Computed values

Crystal & Symmetry & Case & Functional & Remark & Result & expt. \\
\hline
Al5PSb4 & I-4 & +2.4% biaxial strain in the (001) plane, other dimensions held & r²SCAN & - & mean distance to the nearest neighbour 2.572 Å; shortest distance from Al to its first shell of neighbours 2.445 Å; longest distance from Al to its first shell of neighbours 2.722 Å & - \\
indium aluminum phosphide (InAlP$_{2}$) & No. 115 & +3% biaxial strain in the (100) plane, other dimensions held & r²SCAN & - & static dielectric constant 11.6 & - \\
Na2YInO4 & P2/m & - & vdW-DF2 & - & mean electron effective mass 0.31 m_e & - \\
intermetallic Ba$_{2}$NiLi & No. 160 & - & HSE06 & - & density of states within about 0.2 eV of the Fermi level 0.925 states/eV per atom; mean Fermi velocity 2.831 10⁵ m/s & - \\
hafnium vanadium carbide (HfV$_{2}$C$_{3}$) & No. 164 & - & HISS+SOC & - & density of states within about 0.2 eV of the Fermi level 0.241 states/eV per atom & - \\
La$_{2}$Pd$_{2}$GeAs & No. 187 & - & r²SCAN & - & lowest optical phonon at the zone centre (negative if imaginary) 47.06 cm⁻¹ & - \\
MgSiO3 & P21/m & - & r2SCAN+D3(BJ) & - & mean electron effective mass 0.45 m_e & - \\
cesium hexafluoroosmate(V) & No. 148 & - & r²SCAN & without LO-TO splitting & highest zone-center phonon frequency 675 cm-1 & - \\
intermetallic BaMgAl$_{3}$ & No. 119 & +2% uniaxial strain along [100], other dimensions held & r²SCAN & - & computed band gap 0.00 eV & - \\
Cd2HgZnS4 & P3m1 & - & AM05 & - & bulk modulus 59 GPa & - \\
ZrSnS4 & P-3m1 & 1 + 1 superlattice & rev-vdW-DF2 & - & volume 22.7 Å³/atom & - \\
strontium magnesium silicide (SrMg$_{3}$Si$_{2}$) & No. 224 & - & LMBJ & doubtful: the gap is so narrow that the bands may be inverted & mean electron effective mass 0.18 m_e & - \\
Ba$_{3}$Cd$_{3}$SbAs$_{2}$H$_{3}$ & No. 146 & - & PBEsol & - & computed band gap 1.01 eV & - \\
intermetallic TiRuNiAl & No. 216 & - & PBEsol & - & lowest optical phonon at the zone centre (negative if imaginary) 196.6 cm⁻¹ & - \\
magnesium gallium titanium oxide (MgGa$_{2}$TiO$_{6}$) & No. 146 & - & PBEsol & - & volume 10.0 Å³/atom & - \\
intermetallic Sc$_{2}$ZrTiAg$_{8}$ & No. 139 & - & PBEsol+DMFT & - & largest lasting moment of a d shell in the paramagnet 0.912 μB; largest instantaneous moment of a d shell 1.827 μB; mass enhancement of the quasiparticles 1.720 & - \\
ceria (CeO2) & Fm-3m & +1% biaxial strain in the (111) plane & r²SCAN & - & computed band gap 2.13 eV & unstrained CeO2 (Fm-3m): band gap = 3.15 eV \\
intermetallic RhIn$_{2}$ & No. 140 & - & HSE06 & without LO-TO splitting & highest zone-center phonon frequency 231 cm-1 & - \\
barium silver aluminum sulfide (BaAg$_{2}$AlS$_{4}$) & No. 23 & - & r²SCAN & - & density of states within about 0.2 eV of the Fermi level 0.362 states/eV per atom & - \\
cesium rubidium calcium phosphide (CsRbCa$_{2}$P$_{2}$) & No. 99 & - & TPSS & - & hole mass (harmonic mean over directions) 0.908 m_e & - \\
In$_{3}$AlPAs$_{3}$ & No. 156 & - & r²SCAN & - & lowest optical phonon at the zone centre (negative if imaginary) 38.37 cm⁻¹; mean lattice thermal conductivity at 300 K 16.67 W/(m K); lattice thermal conductivity across the c axis at 300 K 18.40 W/(m K); lattice thermal conductivity along the c axis at 300 K 13.20 W/(m K); mean lattice thermal conductivity at 300 K with a single isotope of each element 16.70 W/(m K) & - \\
niobium vanadium phosphide (NbVP) & No. 189 & - & PBEsol & - & density of states within about 0.2 eV of the Fermi level 0.517 states/eV per atom; shear modulus (Hill average) 124.8 GPa; Young's modulus (Hill average) 317.9 GPa; elastic constant C11 387.1 GPa; elastic constant C12 160.9 GPa; elastic constant C13 164.4 GPa & - \\
Ge$_{2}$SiN$_{4}$ & No. 227 & +1% biaxial strain in the (111) plane & PET-OMat-S (machine-learned potential) & - & volume 9.8 Å³/atom & - \\
Na2Rh & Fm-3m & - & PBEsol & without LO-TO splitting & highest zone-center phonon frequency 169 cm-1 & - \\